DFT results

When a Zn atom (with a share of the trapped electrons; neighbours O at 1.96, 1.98 and 2.18 Å; nearest metal In at 2.78 Å; 4.15 Å from the defect) at interstitial H (charge -1; as a hydroxyl; nearest metals Zn at 2.4 Å, Ga at 2.5 Å, Ga at 2.7 Å, Zn at 2.9 Å and Zn at 2.9 Å) in amorphous-phase InGaZnO4 is calculated with LAK ΔSCF on r2SCAN geometries (remark: not checked against measurements; a learned potential made the glass; it may ionize in a larger cell; metals trap two of the electrons, and in HSE06 such forms are almost never as stable as charge +1; without the cell's charged background, about 0.2 eV higher per unit of positive charge), the Zn 2p core-level shift (CLS) from the mean Zn binding energy in the pristine film is -0.53 eV.